orthorhombic Ti₅Sn₂P₂ (Cmce) / r2SCAN / permittivity at 633 nm (ε1): 0.67 / permittivity at 633 nm (ε2): 18
orthorhombic ordered VW₂.₅Mo₀.₅ (Pbam) / r2SCAN / permittivity at 633 nm (ε1): -1.9 / permittivity at 633 nm (ε2): 25
tetragonal YIn₂Al (P4/mmm) / r2SCAN / permittivity at 633 nm (ε1): -10 / permittivity at 633 nm (ε2): 37
rhombohedral La₃Y₃ScSe₈ (R-3m) / r2SCAN+rVV10 / permittivity at 633 nm (ε1): 1.1 / permittivity at 633 nm (ε2): 2.4
Tb4Co3Ga16 (P4/mmm) / r2SCAN / permittivity at 633 nm (ε1): 5.6 / permittivity at 633 nm (ε2): 31
tetragonal PdPtGa₄ (P4/mmm) / r2SCAN / permittivity at 633 nm (ε1): -14 / permittivity at 633 nm (ε2): 6.5
rhombohedral SrIrInSn (R3m) / r2SCAN / permittivity at 633 nm (ε1): -3.5 / permittivity at 633 nm (ε2): 14
YSc2Rh4Zn (R-3m) / r2SCAN / permittivity at 633 nm (ε1): -2.8 / permittivity at 633 nm (ε2): 13
orthorhombic Ag₅Sb₃ (Cmmm) / r2SCAN / permittivity at 633 nm (ε1): -14 / permittivity at 633 nm (ε2): 19
rhombohedral Au₅In (R32) / r2SCAN / permittivity at 633 nm (ε1): -18 / permittivity at 633 nm (ε2): 7.3
orthorhombic Hf₃RhO (Cmcm) / r2SCAN / permittivity at 633 nm (ε1): 0.11 / permittivity at 633 nm (ε2): 17
tetragonal CaZn₁₂ (I4/mmm) / r2SCAN / permittivity at 633 nm (ε1): -18 / permittivity at 633 nm (ε2): 35